First-principles data

Calculations on Na2(H2SeO3)(SeO4)·H2O in Cmc21, No. 36 with r2SCAN + SOC yield a magnitude of the valence-band spin splitting of 3 meV and a spin-orbit-induced spin splitting in the conduction band of 7 meV.
Calculations on Li4YSbO6 in C2 with r²SCAN yield a me* at 10° from [101] of 0.48 m_0, a me* along b of 0.49 m_0 and a me* at 12° from [10−1] of 0.70 m_0.
Calculations on Ir2Mg5Sr in Immm, No. 71 with r²SCAN yield a 4d-projected local density of states at the Fermi level per eV per strontium atom of 0.44 and a 5d-projected local density of states at the Fermi level per eV per iridium atom of 0.33.
With r²SCAN, we obtain for CuNi9Ti2 in P4/mmm, No. 123 a 3d-projected local density of states at the Fermi level per eV per titanium atom of 0.34, a 3d-projected local density of states at the Fermi level per eV per nickel atom of 0.62 and a 3d-projected local density of states at the Fermi level per eV per copper atom of 0.35.
With r²SCAN, we obtain for CrIrNiRh in Pmm2, No. 25 a G of 134 GPa, a modulus of elasticity of 336 GPa, a negative ratio of transverse to axial strain of 0.26, a density of 13.1 g/cc, a bulk modulus of 229 GPa and an A^U of 0.50.
With r²SCAN, we obtain for Fe7Ir in I4/mmm, No. 139 a V/N of 12 Å3/atom.
With r²SCAN, we obtain for B2Gd3Ni13 in P6/mmm, No. 191 a plasma frequency ωp of 2.91 eV, an rms Fermi velocity ⟨v_F²⟩^(1/2) of 2.76 ×10⁵ m/s, a bulk resistivity × electron mean free path of 17.9 ×10⁻¹⁶ Ω m², a plasma frequency along the direction where it is lowest of 2.71 eV, a maximum plasma frequency of 3.25 eV and an electrical resistivity times electron mean free path (ρ·λ) for transport along the best axis of 14.5 ×10⁻¹⁶ Ω m².
Calculations on AuCa5Ga2 in I4/mcm, No. 140 with r²SCAN yield a G of 7.3 GPa, a modulus of elasticity of 20.5 GPa, a negative ratio of transverse to axial strain of 0.40, a density of 3.91 g/cc, a bulk modulus of 35.6 GPa and an A^U of 13.
With r²SCAN, we obtain for GaMg14Sn in Amm2, No. 38 an absorption cross section per particle volume (C_abs/V) for a small sphere immersed in water, 400 to 700 nm of 5.4 μm²/μm³ and an absorption cross section per particle volume (C_abs/V) for a small sphere immersed in water, 700 to 1350 nm of 1.3 μm²/μm³.
With r2SCAN+U+rVV10, we obtain for CoOs2F12 in P-1 a V/N of 13 Å3/atom.
Calculations on Ag4Pd2Sr3 in C2/m, No. 12 with r²SCAN yield a density of electronic states at εF of 0.31 per eV per atom.
With r²SCAN, we obtain for CuLaMg2Se4 in Cmcm, No. 63 a 44 component of the elastic stiffness tensor in Voigt notation of 19.0 GPa, a 55 component of the elastic stiffness tensor in Voigt notation of 33.6 GPa and a 66 component of the elastic stiffness tensor in Voigt notation of 28.3 GPa.